Simulation summary

alpha-quartz SiO2 (space group P3221), vacancy of Si next to interstitial H, charge -3, C1 symmetry, local vibrational mode: the highest of 3, mainly a stretch of O-H; r2SCAN meta-GGA (remark: may depend on the cell's size and k-points; rough, as the stretch pulls hard on its neighbours); H→D isotope shift of the defect's harmonic vibrational frequency: -580.9 cm^-1; H/D wavenumber ratio in the harmonic approximation on deuteration of the defect: 1.348; ¹⁶O → ¹⁸O isotope shift of the harmonic frequency for an O atom 1.05 Å from the defect H atom: -9.4 cm^-1
4H-SiC, N<sub>C</sub>-H<sub>i</sub> pair, 4H polytype, charge 0, Cs symmetry, local vibrational mode: the 2nd highest of 4; r2SCAN meta-GGA; H→D isotope shift of the defect's harmonic vibrational frequency: -412.9 cm^-1; H/D wavenumber ratio in the harmonic approximation on deuteration of the defect: 1.373; ν<sub>harm</sub>(¹⁵N) − ν<sub>harm</sub>(¹⁴N) for isotopic substitution of the defect N: -1.7 cm^-1
wurtzite GaN, Sn<sub>Ga</sub>-H<sub>i</sub> pair, charge 0, Cs symmetry, local vibrational mode: the 2nd highest of 3; r2SCAN meta-GGA; H→D isotope shift of the defect's harmonic vibrational frequency: -349.5 cm^-1; H/D wavenumber ratio in the harmonic approximation on deuteration of the defect: 1.366
c-Si, Al<sub>Si</sub>-O<sub>i</sub> pair, charge -1, C1 but nearly Cs symmetry, local vibrational mode: the 2nd highest of 2; r2SCAN meta-GGA; isotopic shift in harmonic frequency when the defect's ¹⁶O is replaced by ¹⁸O: -2.9 cm^-1; harmonic frequency shift on substituting ³⁰Si for ²⁸Si at a neighboring site 1.59 Å from the defect O atom: -8.4 cm^-1
monoclinic HfO2 (space group P21/c), Si on Hf's site next to interstitial Cu, charge +1, C1 symmetry, local vibrational mode: the only one, mainly a stretch of O-Si; r2SCAN meta-GGA (remark: its lab check passed, but had no case like this; the structure may be metastable in r2SCAN; may lie within the host's longitudinal optical band); ²⁸Si→³⁰Si isotope shift of the harmonic frequency for the defect's Si atom: -7.3 cm^-1
β-Ga2O3 (space group C2/m), C on O's site, charge -1, at a 3-fold site of O, Cs symmetry, local vibrational mode: the highest of 2; r2SCAN meta-GGA (remark: its lab check passed, but had no case like this); ¹²C→¹³C isotope shift of the harmonic frequency for the defect's C atom: -31.8 cm^-1
beta-Si<sub>3</sub>N<sub>4</sub>, C<sub>Si</sub>-Ge<sub>Si</sub> pair, charge 0, Cs symmetry, local vibrational mode: the 4th highest of 4, in a phonon gap; r2SCAN meta-GGA (remark: its lab check passed, but had no case like this; may lie within the host's longitudinal optical band); ¹²C→¹³C isotope shift of the harmonic frequency for the defect's C atom: -8.6 cm^-1
monoclinic ZrO2 (space group P21/c), Si on Zr's site next to Ti on Zr's site, charge 0, C1 symmetry, local vibrational mode: the 3rd highest of 3; r2SCAN meta-GGA (remark: its lab check passed, but had no case like this; the structure may be metastable in r2SCAN; may lie within the host's longitudinal optical band); ²⁸Si→³⁰Si isotope shift of the harmonic frequency for the defect's Si atom: -8.1 cm^-1; ¹⁶O → ¹⁸O isotope shift of the harmonic frequency for an O atom 1.66 Å from the defect Si atom: -24.5 cm^-1
α-Al<sub>2</sub>O<sub>3</sub> (space group R-3c), C<sub>Al</sub>-C<sub>O</sub> pair, charge +3, C1 symmetry, local vibrational mode: the 4th highest of 4; r2SCAN meta-GGA (remark: its lab check passed, but had no case like this; the structure may be metastable in r2SCAN; may lie within the host's longitudinal optical band); harmonic vibrational frequency shift on substituting ¹³C for both ¹²C atoms of the defect: -22.8 cm^-1; ¹⁶O → ¹⁸O isotope shift of the harmonic frequency for an O atom 1.48 Å from the defect C atom: -7.3 cm^-1